Calculated properties

At the r2SCAN level, Nb at the Σ11 (113)[1-10] symmetric tilt grain boundary in fcc Ir (one solute atom per 0.86 nm²) (remark: only its sign was checked against measurements) shows a Δ(2γ_int) per solute atom in the Rice-Wang model, solute at its most stable site on either fracture surface (negative = embrittling) of 0.07 eV and a ΔW$_{sep}$ per unit area with the solute on its preferred fracture surface, at the most stable site of 0.01 J/m2. At the r2SCAN ΔSCF on r2SCAN+rVV10 geometries level, an N atom (in C6H17HfN3; bonded to 2 C and Hf, and to Si of the surface) of reacted Hf(NMe2)4 (split into C6H17HfN3 (on N and Si), H (on N) and C2H6N (on Si)) on clean β-Si$_{3}$N$_{4}$(10$\bar{1}$0) slab (at a coverage of 0.76/nm²) (remark: not checked against measurements; other products may be lower) shows a N 1s CLS vs. the N site with one Hf and 2 C as bonded neighbours in gas-phase TDMAHf of 2.82 eV, a N 1s binding-energy shift excluding final-state relaxation (reference: N bonded to 2 C and Hf in the gas-phase Hf(NMe2)4 precursor) of 3.76 eV and a final-state relaxation part of the N 1s chemical shift relative to N bonded to 2 C and one Hf in an isolated Hf(NMe2)4 molecule of -0.94 eV. At the r2SCAN+rVV10 level, the reaction Si-Si + CH3OH → Si-OCH3 + H-Si of one molecule with one Si-Si bond in hydrogenated amorphous Si network (H$_{12}$Si$_{108}$) in which 10% of the atoms are H (at one 2.45 Å bond picked for a low transition state, with the attacked Si bonded to 1 H and 3 Si, and the leaving Si to 4 Si at angles of 109°, 119° and 122° to the bond) (remark: barely checked against measurements; a learned potential made the glass; probably about 0.2 eV too low, to judge by coupled cluster on molecules) shows an E$_{act}$ with respect to the molecule's most favorable state next to the bond of 1.20 eV. At the RPBE level, a Pb monomer on Os(0001) (remark: the same calculation in r2SCAN+rVV10 missed its lab check on metal adatoms) shows an adatom adsorption energy, E$_{ads}$ = E(slab+atom) − E(slab) − E(atom) of -3.714 eV. According to PBE0-D3(BJ)//ωB97X-D3(BJ), the gas-phase ion-pair formation e⁻ + Mn(OH)(Me-amd) → Mn(OH)⁺ + Me-amd⁻ + e⁻ (Me-amd: N,N'-dimethylacetamidinato) (remark: not checked against measurements) has a thermochemical threshold at 0 K of 9.61 eV. According to DD-PBE0 on HSE06 geometries, Os$_{Ga}$ in GaInO$_{4}$Zn (space group P2/m) (Ga and Zn ordered in rows, charge 0, spin 3/2, about Cs symmetry, nucleus: O with 1 Ga at 1.84 Å, 1 Os at 1.96 Å and 1 Zn at 2.03 Å, 1.96 Å from the atom with the most spin, mean of 2 alike) has a ¹⁷O hyperfine coupling (A$_{xx}$ + A$_{yy}$ + A$_{zz}$)/3 of -13.0 MHz, an axial component of the ¹⁷O hyperfine tensor, (A∥ − A$_{iso}$)/2 of 3.41 MHz, a ¹⁷O quadrupolar coupling constant C$_{Q}$ of 4.62 MHz and a site spin magnetisation (Voronoi-cell integration) of 0.178 electrons. At the r2SCAN-D4//ωB97X-D3(BJ) level, the gas-phase dissociative ionization e⁻ + GeMe3(NiPr2) → GeMe3 + NiPr2⁺ (rearranged) + 2 e⁻ (remark: not checked against measurements) shows a thermochemical threshold at 0 K of 7.53 eV. According to r2SCAN, O on P's site next to O on P's site in zinc-blende InP (space group F-43m) (charge +2, C2v symmetry, local vibrational mode: the 4th highest of 6, shared by the defect's O and O) (remark: the structure may be metastable in r2SCAN) has an ω$_{harm}$ of 381 cm^-1 and an ω$_{harm}$ (¹⁸O substituted for ¹⁶O at both defect O atoms) of 361 cm^-1. At the PBEsol level, the band of the O-H stretch of OH bonded to Si (the higher in wavenumber of 2 such; one mode per cell) at the reacting site after the step Zn-O-H* + HfCl4 → Zn-O-HfCl3* + HCl (earlier: ZnMe2 binds at O-H and loses Me as CH4, then H2O replaces the grafted group's Me with OH, releasing CH4) on OH-terminated α-cristobalite SiO$_{2}$(101) with 4.9 single Si-OH groups per nm² (1.6 nm² per periodic cell) (remark: the product may have lower forms) shows a mean bond length ⟨r⟩ of the stretching bonds of 0.971 angstrom. According to rev-vdW-DF2, the reaction Mo(CH2CHCH2)Cp(CO)2* → Mo(CH2CHCH2)(CO)2* + (Cp)* on Mo(110) precovered with 4.6 O per nm² (slab cell with a surface area of 1.75 nm²) (remark: the barrier may be too high, as the path starts above the reactants' lowest state; DFT didn't follow the whole path) has a Mo–C distance in the transition state, breaking bond of 2.30 angstrom, a modulus of the imaginary harmonic frequency of the transition structure on a rigid slab of 72 cm^-1, a net QTAIM charge on the adsorbate in the transition state of -2.81 e and an E$_{ZPE}$(TS) − E$_{ZPE}$(IS) of -0.13 eV. At the ωB97X-D3(BJ) level, gaseous Sb(N(CH3)2)2(CH3) shows a permanent electric dipole moment (μ) of 0.61 D. According to RPBE on rescaled r2SCAN geometries, I bound to the Ni vacancy in AlNi (space group Pm$\bar{3}$m) (remark: not checked against measurements; the lowest interstitial has a host atom off its site, which may take a high barrier to reach; the small cell strains the interstitial, raising its energy) has a base-10 logarithm of the number of vacancies per host atom needed to bind half of the iodine atoms at 100 °C of -49.9, a base-10 logarithm of the number of vacancies per host atom needed to bind half of the iodine atoms at 400 °C of -26.9 and a base-10 logarithm of the number of vacancies per host atom needed to bind half of the iodine atoms at 800 °C of -16.2. At the RPBE//rev-vdW-DF2 level, the reaction Al(MeCp)(CH3)2* → Al(CH3)2* + (MeCp)* on Al-terminated D023-ZrAl3(110) (remark: no saddle, as the path falls straight to the products) shows a barrier along the proposed path, relative to the adsorbed reactant of 0.03 eV and a top of the proposed energy profile, with the gas-phase reactant as the zero of energy of -0.11 eV. At the r2SCAN level, F$_{N}$–S$_{N}$ in alpha-GaN (lowest formation energy configuration for each q) (remark: the pair may not be bound; not checked against measurements) shows a minimum principal component of the elastic dipole tensor, charge state +3, Fermi level at the valence band maximum (positive for expansion) of 18.3 eV, an intermediate principal value of the elastic dipole tensor (positive = expansive) for charge state +3, Fermi level at the VBM of 29.6 eV and a maximum eigenvalue of the elastic dipole tensor P$_{ij}$ for q = +3 and E$_{F}$ = E$_{VBM}$ (positive = expansive) of 29.7 eV. According to rev-vdW-DF2, the band of the O-H stretch of OH bonded to two Al (one mode per cell) at the reacting site after the step O-H* + Ru(EtCp)2 → O-Ru(EtCp)* + EtCpH on hydroxylated α-Al$_{2}$O$_{3}$(0001) with a bridging OH density of 15.3 nm⁻² (1.4 nm² per periodic cell) (remark: not checked against measurements; the product may have lower forms) has a per-cell infrared absorption intensity for light polarized normal to the surface of 5.2 km/mol. At the r2SCAN level, AlCTi$_{2}$ (space group P6$_{3}$/mmc) (MAX phase, tensile loading along [2$\bar{1}$$\bar{1}$0] under uniaxial-stress conditions) shows a min. phonon freq. (20% tensile strain, small-supercell q-points, excl. Γ acoustic modes, imaginary if < 0) of 1.83 THz. According to harmonic transition-state theory on rev-vdW-DF2, the reaction CHCCHCHO* → CHCHCCH* + O* on Pt(111) (remark: this method missed its lab check on barriers) has a log10(k$_{f}$/s⁻¹) at 200 °C of -4.0, a log10(k$_{f}$/s⁻¹) at 300 °C of -1.0, a log10(k$_{f}$/s⁻¹) at 400 °C of 1.0 and a common logarithm of the rate constant of the back reaction in s⁻¹ per site, at 300 °C and unit coverages of 3.4. According to harmonic transition-state theory on RPBE//rev-vdW-DF2, the reaction Ru(CH2CHCH2)2(cod)* → Ru(CH2CHCH2)(cod)* + CH2CHCH2* on Ru(0001) precovered with 7.5 O per nm² (1.59 nm² cell, cod: 1,5-cyclooctadiene) (remark: any barrier to entering the layer is left out; the saddle is mainly another motion than the bond's breaking; may be too fast, as any rise to the separated fragments isn't counted) has a log₁₀ of the reaction probability per gas-surface collision at 300 °C, without blocking by the layer of -15.6. According to HSE06 on r2SCAN geometries, an O atom (of a hydroxyl; neighbours Zn at 2.03 Å (which has 4 O), Zn at 2.04 Å (4 O), In at 2.42 Å (6 O); H at 1.001 Å; 1.0 Å from the defect) at interstitial H (charge -1; as a hydroxyl; nearest metals Zn at 2.4 Å, Zn at 2.4 Å, In at 2.6 Å, Zn at 2.7 Å and In at 2.9 Å) in a-In-Zn-O (cation ratio In:Zn = 1:5) (remark: such values missed their lab check; a learned potential made the glass; it may ionize in a larger cell; metals trap two of the electrons, and in HSE06 such forms are almost never as stable as charge +1) has a ¹⁷O C_Q of -3.57 MHz and a quadrupolar asymmetry of 0.41. At the transition-state theory on r2SCAN+rVV10 level, the etch step (*Si)(*SiH)2Si(NH2) + H2O(g) → (*Si)(*SiH)Si(NH2)(OH) + *SiH2 (H2O breaking the Si-Si chain bond) on Si(110):H (1 H per top Si) (A$_{cell}$ = 1.25 nm²) (remark: this method missed its lab check on barriers) shows a log10 reaction rate (s⁻¹ per free site, from gas, 1 Torr, 25 °C) of -28.3, a log10 reaction rate (s⁻¹ per free site, from gas, 1 Torr, 250 °C) of -15.4, a log10 reaction rate (s⁻¹ per free site, from gas, 1 Torr, 600 °C) of -8.4, a base-10 logarithm of the first-order rate constant in s⁻¹ for reaction of the adsorbed reactant at 25 °C of -23.1 and a base-10 logarithm of the first-order rate constant in s⁻¹ for reaction of the adsorbed reactant at 250 °C of -8.7. At the PBEsol ΔSCF on HSE06 geometries level, a Si atom (bonded to 1 H at 1.53 Å and 3 O at 1.58 to 1.60 Å; bonded to the added H; 3.4 Å into the amorphous SiO2 from the interface) at an O vacancy with added 2 H (charge +2; 1.1 Å into the amorphous SiO2 from the interface) in a stack of amorphous SiO$_{2}$ on an amorphous InGaZnO$_{4}$ substrate (structural model 2) (remark: atoms' shifts narrowly missed their lab check; one small model of the interface; the frozen core made Si's shifts 12% too large in test molecules) shows a Si 2p chemical shift relative to the same atom in the absence of the defect of 1.54 eV, an initial-state contribution to the Si 2p core-level shift relative to the same atom without the defect of 1.78 eV and a ΔE$_{B}$^final(Si 2p), screening term only, vs. the same atom without the defect of -0.24 eV. At the r2SCAN level, a Ga atom (bonded to 5 O; 3.70 Å from the defect) at an O vacancy holding one H (charge +1; as H on metal; the missing O was bonded to 3 Ga; nearest metals Ga at 1.9 Å, Ga at 2.2 Å, Ga at 2.6 Å, Ga at 2.7 Å and Ga at 2.9 Å) in am-Ga$_{2}$O$_{3}$ (remark: such values missed their lab check; a learned potential made the glass) shows a ⁷¹Ga quadrupolar coupling constant C_Q of 23.4 MHz and a quadrupolar asymmetry of 0.88. At the HSE06//r2SCAN+rVV10 level, the removal of one surface atom as TiF4(g) on anatase TiO$_{2}$(001) after O-to-F exchange of 7.0 O atoms/nm² (2 F per O removed), starting from the clean surface (1.28 nm² slab cell) (remark: not checked against measurements; an upper bound; the starting surface has a lower form) shows a lowest removal energy found among the sites, with any ligands supplied by the surface of 2.76 eV. At the harmonic transition-state theory on rev-vdW-DF2 level, the reaction SiF* → F* + Si* on Si-terminated tetragonal WSi2(112) precovered with 12.1 O per nm² (1.24 nm² cell) (remark: this method missed its lab check on clean surfaces' barriers; the surface itself rearranges; the layer rearranges into a higher form than its reference, and a lower one may exist; an adsorbed state may be short-lived; may include a further rebuilding of the surface) shows a log10(k$_{f}$/s⁻¹) at 200 °C of 7.2, a log10(k$_{f}$/s⁻¹) at 300 °C of 8.1 and a log10(k$_{f}$/s⁻¹) at 400 °C of 8.8. At the r2SCAN-D4//ωB97X-D3(BJ) level, the gas-phase protolysis Ru(acac)3 + HI → Ru(acac)2I + Hacac (Hacac: acetylacetone (enol), acac: acetylacetonate) (remark: the same calculation in ωB97M-V missed its lab check on transition metals' reaction enthalpies) shows an enthalpy change from reactants to products at 298 K of 52.7 kJ/mol. At the r2SCAN+rVV10 level, the band of the C-H stretch of CH3 bonded to N (the lower in wavenumber of 2 such; 2 modes per cell) at the reacting site after the step SiMe3(NMe2) → SiMe3* + NMe2* on pristine Rh(111) (1.0 nm² per periodic cell) (remark: such values missed their lab check in r2SCAN+rVV10; the product may have lower forms) shows a lower end of the band's harmonic frequency range of 2830 cm^-1 and a harmonic wavenumber of the highest mode in the band of 2839 cm^-1. At the DD-r2SCAN level, Fe$_{Hf}$ in HfO$_{4}$Zr (space group Pc) (net magnetization 6 μB (q = 0), 5 μB (q = -1)) (remark: the same atoms are lower as another defect; the spin is unsure; the carrier changes its orbital on the way; the host also self-traps holes; from an extrapolated curve; such barriers missed their lab check, and real ones can be far lower) shows a classical activation energy for hole capture at charge -1, from the CC diagram of 0.00 eV. At the RPBE on rescaled rev-vdW-DF2 geometries level, a layer of atomic O on the Al/Ru-terminated RuAl(110) surface (5.3 O atoms/nm²) (remark: the same calculation in rev-vdW-DF2 missed its lab check on pure metals) shows an E$_{ads}$ per O atom vs. gas-phase H$_{2}$O − H$_{2}$, negative when exothermic of -0.40 eV. At the HISS level, C on Si's site near the interface of SiO2 on 4H-SiC(11-20) (0.6 Å into the amorphous SiO2 from interface 2, at a site bonded to 1 C + 3 O) (remark: one site in one model; involves a charge that breaks a bond of the interface's own; the same calculation in HSE06 missed its lab check) shows a spacing of the (q/q−1) and (q+1/q) charge transition levels, U_eff = ε(q/q−1) − ε(q+1/q), at q = 0 of 2.10 eV. At the r2SCAN with half a core hole level, an O atom (neighbours Ga at 1.82 Å (which has 4 O), Zn at 1.95 Å (4 O), Zn at 2.01 Å (4 O)) in a-Ga-Zn-O (cation ratio Ga:Zn = 5:1) (defect-free quenched configuration #1, spectral broadening 1 eV, measured ZnO peak used as the energy calibration standard) (remark: such values missed their lab check; a learned potential made the glass) shows a photon energy at which the O K-edge absorption cross section first reaches 0.25 Mb of 531.78 eV, an O K-edge XAS centroid (528–548 eV) of 539.03 eV, an O K-edge NEXAFS peak position (1st of 4) of 533.9 eV, a position of the 2nd of 4 oxygen K-edge absorption peaks of 536.1 eV, an O K-edge photoabsorption peak location (no. 3 of 4) of 539.3 eV and an O K-edge XAS peak position (4th of 4 peaks) of 545.1 eV. At the binary-encounter-Bethe (BEB) theory on G0W0 levels//ωB97X-D3(BJ) level, gaseous OsF2 (name: osmium difluoride) (remark: not checked against measurements) shows an ionization rate constant K$_{iz}$ for Maxwellian electrons at T$_{e}$ = 2 eV of 1.8e-16 m³/s, an ionization rate constant K$_{iz}$ for Maxwellian electrons at T$_{e}$ = 3 eV of 1.5e-15 m³/s, an ionization rate constant K$_{iz}$ for Maxwellian electrons at T$_{e}$ = 5 eV of 9.9e-15 m³/s and an ionization rate constant K$_{iz}$ for Maxwellian electrons at T$_{e}$ = 10 eV of 5.3e-14 m³/s. At the HSE06//r2SCAN+rVV10 level, the reaction H(surface) + HCl(g) → Cl(surface) + H2(g) on Cl-substituted H/4H-SiC(000$\bar{1}$) (one H atop each outermost C, 6.1 H per nm² replaced) (0.98 nm² slab cell) (remark: r2SCAN+rVV10 missed its lab check on metals; on the hexagonally stacked one of this polytype's two terraces) shows an integral reaction energy at this coverage, averaged from zero coverage of 1.21 eV and an average reaction energy from 3.1 per nm² to this coverage of 1.44 eV.